Simulation summary

## am-HfO<sub>2</sub> with a surface OH concentration of 6.7 per nm², surface Hf atom (bonded to 5 O, and to O of the adsorbate; 3.1 Å below the adsorbate-free surface's top heavy atom) beside reacted CO2 (turned into CHO3 (with OH from the slab, on Hf)), adsorption density 0.84 nm⁻²
PBEsol ΔSCF on r2SCAN+rVV10 geometries results
remark: its lab check passed, but had no case like this; one small patch, and a learned potential made the glass; other products may be lower; less sure for a transition metal in a compound
E<sub>B</sub>(Hf 4f7/2) − E<sub>B</sub>(substrate Hf 4f7/2): 0.44 eV